Calculated properties

According to transition-state theory on HSE06-D3(BJ)//r²SCAN+rVV10, the reaction GaCl3 → GaCl2* + Cl* at a full inhibitor layer of aniline (bound by aniline + OH* → C6H6N* + H2O; 4.2 per nm²), less one molecule per cell, on a-HfO2 with a surface OH coverage of 6.7 per nm² (1.19 nm² cell, gas at 10 Pa) (remark: not checked against measurements; one patch of a glass that a learned potential made; with estimated vibrations) has a common logarithm of the forward reaction rate coefficient (per second, from the adsorbed state) at 250 °C of 8.3.